Computed values

- HfZrSi2O8 (space group I-4m2), -1.5% biaxial strain in the (110) plane: DFT-PBEsol electron effective mass m* 1.70 m_e
- monoclinic MoSSe (space group Cm, monoclinic), +1.5% equibiaxial strain in (100): PBE+D3(BJ) electron effective mass m* 0.68 m_e
- monoclinic Pt2Sn2S7Se (space group Cm, monoclinic), +1.5% [100] uniaxial strain: r2SCAN+rVV10 electron effective mass m* 0.54 m_e
- orthorhombic VTaO5 (space group Pnma, orthorhombic), -3.6% biaxial (001) strain at constant perpendicular cell length: DFT-r2SCAN electron effective mass m* 0.70 m_e
- orthorhombic CaSr2F6 (space group Immm, orthorhombic), P = 15 GPa: PBE+D4 electron effective mass m* 0.54 m_e
- orthorhombic NbBiPb2O6 (space group Amm2, orthorhombic), -3% biaxial (010) strain at constant perpendicular cell length: optB86b-vdW electron effective mass m* 0.54 m_e
- Mo2S3Se (space group P3m1), -1.5% biaxial strain in the (0001) plane: LAK electron effective mass m* 0.53 m_e
- monoclinic Ti2HfSiO8 (space group C2/m, monoclinic), +2% equibiaxial strain in (001): PW91 (remark: doubtful) electron effective mass m* 1.28 m_e
- orthorhombic Na2GeO3 (space group Cmc2_1, orthorhombic), +1.5% equibiaxial strain in (001): r2SCAN+D3(BJ) electron effective mass m* 0.43 m_e
- monoclinic Sn3GeO8 (space group C2/m, monoclinic), +3% equibiaxial strain in (001): DFT-PBEsol electron effective mass m* 0.16 m_e
- alpha-BeCl2, +2% biaxial (100) strain at constant perpendicular cell length: DFT (LDA) electron effective mass m* 0.36 m_e
- tetragonal Ga2AlAs3 (space group I-4m2, tetragonal), in the unit cell of AlGa2P3: DFT-PBEsol (remark: doubtful) electron effective mass m* 0.31 m_e
- monoclinic Ge4STe3 (space group Pm, monoclinic): GLLB-SC (remark: doubtful) electron effective mass m* 0.09 m_e
- rhombohedral GaYN2 (space group R-3m, rhombohedral): DFT-PBE electron effective mass m* 0.42 m_e
- rhombohedral C3Si3N8 (space group R3, rhombohedral): DFT-PBEsol electron effective mass m* 2.10 m_e
- monoclinic In3Sc2YN6 (space group Cm, monoclinic), +2.4% equibiaxial strain in (001): DFT-PBE electron effective mass m* 0.18 m_e
- trigonal Zn2CdMgS4 (space group P3m1, trigonal): revPBE+D3(BJ) electron effective mass m* 0.20 m_e
- rhombohedral BAlP2 (space group R3m, rhombohedral): PBE+D3 electron effective mass m* 0.33 m_e
- trigonal Ga4TeSe3 (space group P3m1, trigonal), +0.5% [0001] uniaxial strain: PBE+D3(BJ) electron effective mass m* 0.09 m_e
- monoclinic ZnMgO2 (space group Cm, monoclinic), P = 6 GPa: PBE+D3(BJ) electron effective mass m* 0.28 m_e
- vacancy-ordered double perovskite PtCs2Cl6 (space group Fm-3m, cubic): WC electron effective mass m* 0.88 m_e
- alpha-NaS, +2% equibiaxial strain in (0001): GLLB-SC electron effective mass m* 0.41 m_e
- orthorhombic NbGaO4 (space group Cmmm, orthorhombic): DFT-PBEsol electron effective mass m* 0.60 m_e
- monoclinic Ge5SiN8 (space group Pm, monoclinic), P = 20 GPa: DFT-PBE electron effective mass m* 0.33 m_e